Compound; Space group; System; Functional; Remark; Result
amorphous form of In₂O₃; -; O atom (of those within 4 Å) whose 1s level changes most at an O vacancy (charge +2); r2SCAN ΔSCF; "not checked against measurements; a learned potential made the glass; without the cell's charged background, about 0.2 eV higher per unit of positive charge; some sites aren't minima in HSE06; some sites include a lasting rearrangement of the glass"; "O 1s XPS binding-energy shift from the element's mean in the defect-free film (16-site average) 0.32 eV; O 1s core-level binding energy shift relative to the O average in the defect-free film (minimum over 16 sites) -0.54 eV; shift in O 1s core-electron binding energy (ΔCEBE) from the O average of the film without defects, maximum of 16 sites 1.05 eV; average O 1s chemical shift for oxygen bonded to 3 In (9 sites, relative to the mean oxygen binding energy in the defect-free film) 0.09 eV; average O 1s chemical shift for oxygen bonded to 4 In (7 sites, relative to the mean oxygen binding energy in the defect-free film) 0.61 eV"
amorphous In-Ga-Zn-O (In:Ga:Zn = 5:1:6); -; "O atom (of a hydroxyl; neighbours In at 2.16 Å (which has 6 O), Zn at 2.16 Å (5 O), Zn at 2.18 Å (5 O); H at 0.966 Å; 0.97 Å from the defect) at interstitial H (charge +1; as a hydroxyl; nearest metals Zn at 2.6 Å, Zn at 2.6 Å, In at 2.6 Å, Zn at 2.8 Å and Zn at 2.8 Å)"; HSE06 ΔSCF on r2SCAN geometries; "a learned potential made the glass; includes a lasting rearrangement of the glass; without the cell's charged background, about 0.2 eV higher per unit of positive charge"; XPS chemical shift ΔE_b of the O 1s level relative to its mean in the defect-free film 1.23 eV
low-density non-crystalline InGaZnO₄ (mass density 5.24 g/cm³); -; "O atom (neighbours Ga at 1.85 Å (which has 4 O), Ga at 1.93 Å (5 O), Zn at 2.12 Å (4 O), In at 2.25 Å (6 O); 3.6 Å from the defect) at an O vacancy (charge 0; the missing O was bonded to 2 In and 1 Ga; nearest metals In at 1.7 Å, In at 1.8 Å, Ga at 2.2 Å, Ga at 2.9 Å and In at 3.4 Å)"; LAK ΔSCF on r2SCAN geometries; "not checked against measurements; a learned potential made the glass"; XPS chemical shift ΔE_b of the O 1s level relative to its mean in the defect-free film -0.05 eV
rutile tin dioxide; -; Os substitutional on Sn (Os(Sn)), charge +2, atom: O with 1 Os at 1.87 Å and 2 Sn at 2.25 Å, 1.9 Å from the defect; r2SCAN ΔSCF; "such values missed their lab check; less sure, as charge may have moved towards the hole"; "O 1s core-level shift relative to the perfect crystal 1.29 eV; core-hole screening component of the oxygen 1s XPS chemical shift vs. the defect-free crystal -0.86 eV"
amorphous In-Ga-Zn-O (In:Ga:Zn = 2:1:1); -; "O atom (neighbours Ga at 1.83 Å (which has 4 O), Zn at 1.94 Å (4 O), In at 2.10 Å (5 O); 3.05 Å from the defect) at an O vacancy (charge +2; the missing O was bonded to 1 In, 2 Ga and 1 Zn; nearest metals Ga at 2.1 Å, Ga at 2.2 Å, In at 2.7 Å, Ga at 3.0 Å and Zn at 3.1 Å)"; LAK ΔSCF on r2SCAN geometries; "not checked against measurements; a learned potential made the glass; includes a lasting rearrangement of the glass; without the cell's charged background, about 0.2 eV higher per unit of positive charge"; XPS chemical shift ΔE_b of the O 1s level relative to its mean in the defect-free film 0.34 eV
amorphous In-Ga-Zn-O (In:Ga:Zn = 1:1:4); -; O atom (neighbours Zn at 1.94 Å (which has 4 O), Zn at 1.96 Å (4 O), Zn at 1.97 Å (4 O), Zn at 2.05 Å (5 O)), undefected host, quenched structure no. 4; r2SCAN ΔSCF; "not checked against measurements; a learned potential made the glass"; XPS chemical shift ΔE_b of the O 1s level relative to its mean in the defect-free film -0.13 eV
a-Al₂O₃/a-InGaZnO₄ stack; -; "O atom (bonded to 1 Ga at 1.82 Å, 1 Al at 1.82 Å and 1 In at 2.15 Å; 2.6 Å from the defect's centre; 0.2 Å into the amorphous Al2O3 from the interface) at an O vacancy with added N (charge -1; 2.6 Å into the amorphous Al2O3 from the interface) in a stack"; r2SCAN ΔSCF on HSE06 geometries; "atoms' shifts narrowly missed their lab check; one small model of the interface; includes a wider rearrangement of the stack"; E_B(O 1s, with defect) − E_B(O 1s, same atom without defect) -0.12 eV
hydroxylated α-cristobalite SiO₂(101) (single silanols, 4.9 OH/nm²); -; "O atom (in C6H20HfN3O3Sn; bonded to Hf and Sn; accepting an H bond from O) of the adsorbed product of the step Sn-O-H* + Hf(NMe2)4 → Sn-O-Hf(NMe2)3* + HNMe2 (earlier: SnCl4 binds at O-H and loses Cl as HCl, then H2O replaces the grafted group's Cl with OH, releasing HCl (three times)), θ = 0.61 nm⁻²"; PBEsol ΔSCF on r2SCAN+rVV10 geometries; "not checked against measurements; the product may have lower forms"; O 1s chemical shift referenced to the oxygen atom bonded to 2 H in the free H₂O molecule -3.91 eV
fluorinated monoclinic HfO₂(1̄11) surface (18.3 F/nm²); -; O atom (bonded to C, and to Hf of the surface) of intact adsorbed acetylacetone (enol), θ = 0.76 nm⁻²; HSE06 ΔSCF on r2SCAN+rVV10 geometries; "not checked against measurements; the surface is metastable, as it has a lower form; a bond of the surface opens"; core-level shift (CLS) of O 1s with respect to O bound to C in the free acetylacetone molecule 2.51 eV
a-ZrO₂/a-Al₂O₃ stack; -; "O atom (bonded to 3 Al at 1.75 to 2.04 Å; 3.5 Å from the defect's centre; 3.3 Å into the amorphous Al2O3 from the interface) at interstitial H (charge -1; 2.0 Å into the amorphous Al2O3 from the interface) in a stack"; HSE06 ΔSCF; "atoms' shifts narrowly missed their lab check; one small model of the interface; includes a wider rearrangement of the stack; includes this model's interface dipole"; O 1s chemical shift from the average binding energy in the bulk-like region of the amorphous ZrO₂ in the absence of the defect 0.45 eV
amorphous In-Ga-Zn oxide (In:Ga:Zn = 4:1:1); -; "O atom (neighbours Ga at 1.84 Å (which has 4 O), In at 2.08 Å (5 O), In at 2.14 Å (5 O), Zn at 2.32 Å (5 O); 2.85 Å from the defect) at an O vacancy holding two H (charge 0; as two H on metals; the missing O was bonded to 2 In, 1 Ga and 1 Zn; nearest metals Ga at 2.0 Å, In at 2.4 Å, Zn at 2.4 Å, In at 2.5 Å and In at 3.2 Å)"; r2SCAN ΔSCF; "not checked against measurements; a learned potential made the glass"; XPS chemical shift ΔE_b of the O 1s level relative to its mean in the defect-free film 0.76 eV
amorphous In-Ga-Zn-O (In:Ga:Zn = 1:3:6); -; "O atom (neighbours Ga at 1.86 Å (which has 4 O), Zn at 1.95 Å (4 O), Zn at 2.00 Å (3 O), Zn at 2.24 Å (4 O); 2.69 Å from the defect) at an O vacancy (charge 0; the missing O was bonded to 4 Zn; nearest metals Zn at 1.6 Å, Zn at 1.7 Å, Zn at 1.8 Å, Zn at 1.9 Å and Zn at 2.7 Å)"; HSE06 ΔSCF on r2SCAN geometries; "not checked against measurements; a learned potential made the glass"; XPS chemical shift ΔE_b of the O 1s level relative to its mean in the defect-free film -0.13 eV
a-HfO₂/a-SiO₂ stack; -; "O atom (bonded to 1 Si at 1.59 Å and 1 Hf at 2.10 Å with an angle of 127°; 0.6 Å into the amorphous HfO2 from the interface) in a stack"; r2SCAN ΔSCF on HSE06 geometries; "atoms' shifts narrowly missed their lab check; one small model of the interface"; O 1s binding energy shift relative to the average inside the amorphous HfO₂ 0.19 eV
a-SiO₂/a-InGaZnO₄ stack; -; "O atom (bonded to 1 H at 0.98 Å, 1 Ga at 1.85 Å and 1 In at 2.29 Å; bonded to the added H; 2.0 Å into the amorphous InGaZnO4 from the interface) at an O vacancy with added H (charge +3; 1.2 Å into the amorphous InGaZnO4 from the interface) in a stack"; r2SCAN ΔSCF on HSE06 geometries; "atoms' shifts narrowly missed their lab check; one small model of the interface; includes a wider rearrangement of the stack; atoms move off their sites; the passivant doesn't stay bonded at the defect"; O 1s chemical shift from the average binding energy in the bulk-like region of the amorphous InGaZnO₄ in the absence of the defect 1.79 eV
amorphous In-Ga-Zn oxide (In:Ga:Zn = 4:2:3); -; O atom (neighbours Zn at 1.94 Å (which has 4 O), In at 2.05 Å (5 O), In at 2.16 Å (5 O)), defect-free, quenched sample 1; LAK ΔSCF on r2SCAN geometries; "not checked against measurements; a learned potential made the glass"; XPS chemical shift ΔE_b of the O 1s level relative to its mean in the defect-free film 0.00 eV
hexagonal lanthanum oxide; P3̄m1, no. 164; Al substitutional on La (Al(La)), charge 0, atom: O with 1 Al at 1.79 Å and 3 La at 2.54 to 2.65 Å, 1.8 Å from the defect; PBEsol ΔSCF on r2SCAN geometries; such values missed their lab check; "O 1s binding energy shift with respect to the corresponding site in the pristine bulk 0.31 eV; O 1s XPS chemical shift vs. the mean of all oxygen sites in the defect-free crystal 0.44 eV"
amorphous In-Ga-Zn-O (In:Ga:Zn = 1:2:1); -; "O atom (neighbours Ga at 1.82 Å (which has 4 O), Ga at 1.89 Å (5 O), In at 2.09 Å (5 O); 2.66 Å from the defect) at an O vacancy (charge 0; the missing O was bonded to 1 In, 2 Ga and 1 Zn; nearest metals Ga at 1.6 Å, In at 1.7 Å, Ga at 2.5 Å, Zn at 2.6 Å and In at 3.8 Å)"; HSE06 ΔSCF on r2SCAN geometries; "not checked against measurements; a learned potential made the glass"; XPS chemical shift ΔE_b of the O 1s level relative to its mean in the defect-free film 0.23 eV
amorphous HfO₂ sandwiched between TiN(001) electrodes with 5.2 additional O atoms/nm²; -; "O atom (bonded to 3 Hf at 2.03 to 2.23 Å; 2.6 Å from the defect's centre; 4.5 Å into the amorphous HfO2 from the electrode's outer plane) at an O vacancy (4.2 Å into the amorphous HfO2 from the electrode's outer plane) in a stack"; LAK ΔSCF on r2SCAN geometries; "atoms' shifts narrowly missed their lab check; one small model of the interface; the stack has a lower, rebuilt form; includes a wider rearrangement of the stack; atoms move off their sites; the defect has rebonded away from its first site; the shift's zero is unsure by a few tenths of an eV"; O 1s core-level shift relative to the mean binding energy 3 to 5.5 Å from the metal in defect-free amorphous HfO₂ 0.54 eV
amorphous In-Ga-Zn-O (In:Ga:Zn = 1:3:2); -; "O atom (neighbours Ga at 1.84 Å (which has 4 O), Ga at 1.86 Å (4 O), Zn at 1.99 Å (4 O); 2.53 Å from the defect) at an O vacancy holding one H (charge -1; as H on metal; the missing O was bonded to 3 Ga and 1 Zn; nearest metals Ga at 2.0 Å, Ga at 2.2 Å, Ga at 2.4 Å, Zn at 2.4 Å and Ga at 3.0 Å)"; LAK ΔSCF on r2SCAN geometries; "not checked against measurements; a learned potential made the glass; it may ionize in a larger cell; metals trap two of the electrons, and in HSE06 such forms are almost never as stable as charge +1; includes a lasting rearrangement of the glass; without the cell's charged background, about 0.2 eV higher per unit of positive charge"; XPS chemical shift ΔE_b of the O 1s level relative to its mean in the defect-free film 0.41 eV
amorphous In-Ga-Zn oxide (In:Ga:Zn = 3:1:2); -; "O atom (neighbours Ga at 1.86 Å (which has 3 O), Zn at 1.89 Å (4 O), In at 2.12 Å (5 O); 2.38 Å from the defect) at an O vacancy holding one H (charge -1; as H on metal; the missing O was bonded to 2 In and 1 Ga; nearest metals In at 2.0 Å, In at 2.3 Å, Ga at 2.4 Å, Ga at 3.0 Å and Zn at 3.5 Å)"; r2SCAN ΔSCF; "not checked against measurements; a learned potential made the glass; metals trap two of the electrons, and in HSE06 such forms are almost never as stable as charge +1; without the cell's charged background, about 0.2 eV higher per unit of positive charge"; XPS chemical shift ΔE_b of the O 1s level relative to its mean in the defect-free film -0.40 eV
HfO₂ on Si(001) with an interfacial SiO₂ layer; -; "O atom (bonded to 2 Si at 1.61 to 1.64 Å with an angle of 140°; 3.5 Å from the defect's centre; 0.8 Å into the amorphous SiO2 from the Si/SiO2 interface at the channel's lower face) at a Si dangling bond (backed by three Si) (charge 0; spin moment 1 μB; 0.7 Å into the Si from the Si/SiO2 interface at the channel's lower face) in a stack"; HSE06 ΔSCF; "atoms' shifts narrowly missed their lab check; one small model of the interface; the mean of any spin-split line"; E_B(O 1s, with defect) − E_B(O 1s, same atom without defect) -0.04 eV
amorphous In-Ga-Zn-O (In:Ga:Zn = 5:1:3); -; O atom (neighbours Ga at 1.97 Å (which has 6 O), In at 2.10 Å (6 O), In at 2.11 Å (6 O), In at 2.40 Å (5 O)), undefected host, quenched structure no. 4; LAK ΔSCF on r2SCAN geometries; "not checked against measurements; a learned potential made the glass"; XPS chemical shift ΔE_b of the O 1s level relative to its mean in the defect-free film -0.21 eV
a-HfO₂/a-Al₂O₃ stack; -; "O atom (bonded to 3 Al at 1.74 to 1.85 Å; 2.4 Å from the defect's centre; 3.0 Å into the amorphous Al2O3 from the interface) at an O vacancy (charge 0; 1.9 Å into the amorphous Al2O3 from the interface) in a stack"; PBEsol ΔSCF on HSE06 geometries; "atoms' shifts narrowly missed their lab check; one small model of the interface; the band offset between the layers probably has the wrong sign"; "O 1s chemical shift from the average binding energy in the bulk-like region of the amorphous HfO₂ in the absence of the defect 0.72 eV; initial-state (IS) core-level shift ΔE_IS of O 1s, with the mean binding energy inside the defect-free amorphous HfO₂ taken as zero -0.23 eV; final-state contribution to the O 1s core-level shift relative to the mean line inside defect-free amorphous HfO₂ 0.95 eV"
a-HfO₂/a-InGaZnO₄ stack; -; "O atom (bonded to 1 Ga at 1.86 Å and 2 Zn at 1.87 to 1.90 Å; 1.2 Å into the amorphous InGaZnO4 from the interface) in a stack"; HSE06 ΔSCF; "atoms' shifts narrowly missed their lab check; one small model of the interface"; O 1s binding energy shift relative to the average inside the amorphous InGaZnO₄ -0.73 eV